{"compound": "α-quartz SiO₂", "system": "hydrogen interstitial complexed with the hydrogen interstitial, charge -1, spin 1/2, about C2 symmetry, nucleus: O with 2 Si at 1.58 to 1.73 Å, 2.23 Å from the atom with the most spin, mean of 2 alike", "method": "r2SCAN on HSE06 geometries", "remark": "this charge is never the stable one", "oxygen-17 quadrupole coupling constant (QCC) [MHz]": -4.46, "site spin magnetisation (Voronoi-cell integration) [electrons]": 0.026}
{"compound": "m-HfO₂", "system": "aluminum incorporated on the hafnium sublattice complexed with the hydrogen interstitial, charge -1, spin 1/2, about C1 symmetry, nucleus: O with 4 Hf at 2.12 to 2.28 Å, 2.16 Å from the atom with the most spin", "method": "r2SCAN on HSE06 geometries", "remark": "this charge is never the stable one; the sign means little, as η is near 1", "oxygen-17 quadrupole coupling constant (QCC) [MHz]": -0.47}
{"compound": "α-Al2O3", "space_group": "R-3c", "system": "Sb on Al's site, charge -3, spin 1/2, about C1 symmetry, nucleus: O with 3 Al at 1.80 to 1.86 Å and 1 Sb at 2.12 Å, 2.12 Å from the atom with the most spin", "method": "r2SCAN on HSE06 geometries", "remark": "this charge is never the stable one", "oxygen-17 quadrupole coupling constant (QCC) [MHz]": -1.75, "site spin magnetisation (Voronoi-cell integration) [electrons]": 0.079}